Simulation summary

bare amorphous HfO2, tetrakis(dimethylamido)hafnium adsorbed on a full inhibitor layer of aniline (bound by aniline → C6H6N* + H*; 1.7 per nm²), less one molecule per cell,, 1.19 nm² cell / transition-state theory on optB88-vdW//r²SCAN+rVV10 (remark: not checked against measurements; one patch of a glass that a learned potential made; the reference layer relaxed to a lower form; with estimated vibrations) / activation energy of non-dissociative desorption at 250 °C (Arrhenius) 2.89 eV / 150 °C rate constant for desorption as the intact molecule, as log10(k/s⁻¹) -11.5 / 250 °C rate constant for desorption as the intact molecule, as log10(k/s⁻¹) -4.9 / 350 °C rate constant for desorption as the intact molecule, as log10(k/s⁻¹) -0.4
bare tetragonal W2N(001), β-Mo2N-type, reaction Ru(tmm)(CO)3 → C7H5O3Ru* + H* (by C-H scission, on the surface's metal atoms; Ru(tmm)(CO)3 = tricarbonyl(trimethylenemethane)ruthenium), supercell area of 1.46 nm² / r²SCAN+rVV10 (remark: the slab has a lower form) / C–H separation at the saddle point for the bond that breaks 1.69 Å / lower bound on ν_imag of the transition state 786 cm-1 / zero-point energy correction to the transition-state energy relative to the separated reactants -0.27 eV